Simulation summary

Q: What does DFT-HSE06 give for La2InCd (P4/mmm)?
A: The frequency of the lowest Γ-point optical mode (negative values denote imaginary frequencies) is 76.64 cm^-1.

Q: What does DFT-r2SCAN give for Ag2 Cu1 Sn1 Te4 (No. 121)?
A: The frequency of the lowest Γ-point optical mode (negative values denote imaginary frequencies) is 44.19 cm^-1.

Q: What does r2SCAN+D3(BJ) give for Ac2 Br2 S1 Se1 (No. 115) (biaxially strained by +1.5% in the (001) plane, cell otherwise fixed)?
A: The frequency of the lowest Γ-point optical mode (negative values denote imaginary frequencies) is 54.16 cm^-1, the mean high-frequency relative permittivity is 4.564, the direction-averaged n(0) is 2.136 and the Δn (n_e − n_o) is -0.108.

Task: estimate the DFT-r2SCAN result for As1 Mg1 N4 P1 (No. 9).
Answer: frequency of the lowest Γ-point optical mode (negative values denote imaginary frequencies) 154.5 cm^-1, mean high-frequency relative permittivity 4.215 and direction-averaged n(0) 2.053

Task: estimate the DFT-PBEsol result for Ba2CaMoO6 (C2/m).
Answer: frequency of the lowest Γ-point optical mode (negative values denote imaginary frequencies) 31.98 cm^-1

Q: What does DFT-PBEsol give for Al2 As2 B1 P1 (No. 71)?
A: The frequency of the lowest Γ-point optical mode (negative values denote imaginary frequencies) is -472.8 cm^-1.

Q: What does HISS give for Al2 Co1 Cu1 Ni1 (No. 156)?
A: The frequency of the lowest Γ-point optical mode (negative values denote imaginary frequencies) is 171.0 cm^-1.

Q: What does DFT-PBEsol give for ordered In₂S₀.₅Se₀.₅ (No. 12) (+2% equibiaxial strain in (001))?
A: The frequency of the lowest Γ-point optical mode (negative values denote imaginary frequencies) is 37.78 cm^-1.